Calculated properties

rev-vdW-DF2 run on WMo2Se6 (P3m1) finished: formation energy = -0.6 eV per atom
PBE run on ordered Hf0.25Zr0.75O2 (C2/c, #15) (remark: doubtful: it includes the strain energy of another functional's geometry) finished: formation energy = -3.6 eV per atom
PET-OMat-S+D3(BJ) (machine-learned potential) run on Ga2InN3 (P-3m1, #164) finished: formation energy = 0.0 eV per atom
SevenNet-l3i5 (machine-learned potential) run on Cs2Zn3N2Te (P6/mmm, #191) finished: formation energy = -0.1 eV per atom
rev-vdW-DF2 run on Au2PdIn (Pmmm) finished: formation energy = -0.3 eV per atom
rSCAN run on ZrTiN2 (R-3m) (remark: doubtful: it includes the strain energy of another functional's geometry) finished: formation energy = -1.9 eV per atom
PBEsol run on Ag2PdH2 (I4/mmm, #139) finished: formation energy = 0.1 eV per atom
PW91 run on MnFe6Pt (Cmmm, #65) (remark: doubtful: it includes the strain energy of another functional's geometry) finished: formation energy = 0.0 eV per atom
PBEsol run on Ga3Sc2Sb5 (Imm2, #44) finished: formation energy = -0.2 eV per atom
PBEsol run on HfSi2N3 (I4/mmm, #139) (remark: doubtful) finished: formation energy = -0.4 eV per atom
PBEsol+D3 run on ordered CdSe0.5Te0.5 (Pmn2_1, #31) finished: formation energy = -0.4 eV per atom
PBEsol run on ordered W0.5Mo0.5N (P-3m1, #164) finished: formation energy = -0.7 eV per atom